Calculated properties

We ran r2SCAN on the (100) surface of TaNbNi [Fddd] (5.0 Å film) and found that its surface energy σ is 2.61 J m-2.
When the Sc2Te3 (11-20) surface [R-3, rhombohedral] (thickness t = 10.6 Å) is calculated with r2SCAN+SOC (remark: doubtful: it includes the strain energy of another functional's geometry), the surface energy σ is 0.56 J m-2.
We ran PET-MAD-S 1.6 (machine-learned potential) on the (11-20) surface of PbSn2S3 [P-3m1] (6.1 Å film) and found that its surface energy σ is 0.51 J m-2.
When the ZnBeGe2As4 (100) surface [I-4, tetragonal] (thickness t = 11.0 Å) is calculated with PET-MAD-S 1.6+D3(BJ) (machine-learned potential), the surface energy σ is 1.27 J m-2.
We ran r2SCAN+SOC on the AlZnAg2Y4 (10-10) surface [R-3m, rhombohedral] (thickness t = 5.8 Å) (remark: doubtful: it includes the strain energy of another functional's geometry) and found that its surface energy σ is 1.23 J m-2.
We ran r2SCAN on the AlGa5N3Sb3 (010) surface [Cm, monoclinic] (thickness t = 16.7 Å) and found that its surface energy σ is 0.28 J m-2.
When the CoZrSi (001) surface [Pnma, orthorhombic] (thickness t = 10.6 Å) is calculated with PET-OMat-S (machine-learned potential), the surface energy σ is 2.25 J m-2.
We ran HSE06 on the (110) surface of NbNiSn [F-43m] (8.4 Å film) (remark: doubtful: it includes the strain energy of another functional's geometry) and found that its surface energy σ is 1.55 J m-2.
We ran PBEsol on the (010) surface of Ba2CaF6 [Immm] (5.9 Å film) and found that its surface energy σ is 0.59 J m-2.
When the AuSrBa4 (010) surface [P21/m, monoclinic] (thickness t = 8.4 Å) is calculated with r2SCAN, the surface energy σ is 0.34 J m-2.
When the Ga3B2NP4 (11-20) surface [R3m, rhombohedral] (thickness t = 3.4 Å) is calculated with HISS+SOC (remark: doubtful: it includes the strain energy of another functional's geometry), the surface energy σ is 0.58 J m-2.
When the Cu5Au6Ni (001) surface [Immm, orthorhombic] (thickness t = 11.9 Å) is calculated with r2SCAN, the surface energy σ is 1.29 J m-2.
When the (100) surface of Nb2MoGa2 [P4/mbm] (13.5 Å film) is calculated with r2SCAN, the surface energy σ is 2.58 J m-2.
We ran vdW-DF3-opt1 on the Rh2KP2 (101) surface [I4/mmm, tetragonal] (thickness t = 11.1 Å) (remark: doubtful: it includes the strain energy of another functional's geometry) and found that its surface energy σ is 1.17 J m-2.
We ran HSE06 on the Cu5Ag (010) surface [Amm2, orthorhombic] (thickness t = 5.3 Å) (remark: doubtful: it includes the strain energy of another functional's geometry) and found that its surface energy σ is 1.28 J m-2.
When the AlGaAu2Ca (100) surface [P4/nmm, tetragonal] (thickness t = 6.5 Å) is calculated with r2SCAN, the surface energy σ is 0.99 J m-2.
We ran r2SCAN on the SnSrS2 (010) surface [Cm, monoclinic] (thickness t = 5.9 Å) and found that its surface energy σ is 0.23 J m-2.
When the Ag2AuSr (11-20) surface [R3m, rhombohedral] (thickness t = 7.0 Å) is calculated with PET-OMat-S (machine-learned potential), the surface energy σ is 0.64 J m-2.
We ran LDA on the Y2Sb (100) surface [P4/nmm, tetragonal] (thickness t = 4.4 Å) (remark: doubtful: it includes the strain energy of another functional's geometry) and found that its surface energy σ is 1.20 J m-2.
When the CdMgS2 (010) surface [Pmmn, orthorhombic] (thickness t = 10.6 Å) is calculated with MS2 (remark: doubtful: it includes the strain energy of another functional's geometry), the surface energy σ is 0.42 J m-2.
We ran HSE06 on the AlTa3 (010) surface [Cmcm, orthorhombic] (thickness t = 9.5 Å) (remark: doubtful: it includes the strain energy of another functional's geometry) and found that its surface energy σ is 2.85 J m-2.
When the Sn3InAg (100) surface [C2/m, monoclinic] (thickness t = 9.2 Å) is calculated with LDA (remark: doubtful: it includes the strain energy of another functional's geometry), the surface energy σ is 0.50 J m-2.
When the HgRbF2Br (110) surface [P21/m, monoclinic] (thickness t = 3.9 Å) is calculated with LDA (remark: doubtful: it includes the strain energy of another functional's geometry), the surface energy σ is 0.29 J m-2.
When the Ag2BaSiSe2Te2 (100) surface [C2, monoclinic] (thickness t = 7.3 Å) is calculated with SevenNet-l3i5 (machine-learned potential), the surface energy σ is 0.12 J m-2.
When the Al6Cu2CoRu (11-20) surface [P3m1, trigonal] (thickness t = 8.2 Å) is calculated with SCAN+rVV10 (remark: doubtful: it includes the strain energy of another functional's geometry), the surface energy σ is 1.93 J m-2.
When the (100) surface of NbWMo4 [Cmm2] (6.3 Å film) is calculated with HISS (remark: doubtful: it includes the strain energy of another functional's geometry), the surface energy σ is 3.86 J m-2.
We ran r2SCAN+SOC on the Ru2CeP2 (100) surface [I4/mmm, tetragonal] (thickness t = 6.0 Å) (remark: doubtful: it includes the strain energy of another functional's geometry) and found that its surface energy σ is 1.85 J m-2.
When the (100) surface of Au8Zn2Sn [C2/m] (7.1 Å film) is calculated with HSE06 (remark: doubtful: it includes the strain energy of another functional's geometry), the surface energy σ is 0.94 J m-2.
When the Ga2Au3Y (110) surface [C2/m, monoclinic] (thickness t = 8.5 Å) is calculated with r2SCAN+SOC (remark: doubtful: it includes the strain energy of another functional's geometry), the surface energy σ is 1.12 J m-2.
We ran BLYP on the NaBTiO4 (100) surface [I-4, tetragonal] (thickness t = 12.3 Å) (remark: doubtful: it includes the strain energy of another functional's geometry) and found that its surface energy σ is 1.72 J m-2.
We ran r2SCAN+SOC on the (001) surface of ZrTa4C5 [I4/mmm] (11.2 Å film) (remark: doubtful: it includes the strain energy of another functional's geometry) and found that its surface energy σ is 1.78 J m-2.
We ran r2SCAN+SOC on the Al2Ga2InP5 (010) surface [Cm, monoclinic] (thickness t = 3.9 Å) (remark: doubtful: it includes the strain energy of another functional's geometry) and found that its surface energy σ is 0.72 J m-2.